First-principles data

DFT (PBEsol) run on zirconium nitride bromide, 2D slab, under an in-plane biaxial strain of -2% finished: average nearest-neighbor distance = 2.348 Å, separation of the outermost nuclei along the surface normal = 6.614 Å, minimum distance from Zr to its nearest neighbors = 2.096 Å, first-shell Zr bond distance (max.) = 2.186 Å
DFT (PBEsol) run on titanium dioxide in P42/mnm, tetragonal, at the lattice parameters of SnO2 finished: average nearest-neighbor distance = 2.052 Å, average nearest-neighbor distance at the 6-coordinate Ti site = 2.063 Å
DFT (PBE) run on HfN5Nb4 in I4/mmm, tetragonal, +1.5% [001] uniaxial strain, lateral dimensions fixed finished: average nearest-neighbor distance = 2.217 Å, minimum distance from Nb to its nearest neighbors = 2.225 Å, first-shell Nb bond distance (max.) = 2.473 Å
DFT (PBEsol) run on B1 lithium chloride, under biaxial strain of +4.5% in the (110) plane, other dimensions fixed finished: average nearest-neighbor distance = 2.588 Å, minimum distance from Cl to its nearest neighbors = 2.588 Å, first-shell Cl bond distance (max.) = 2.644 Å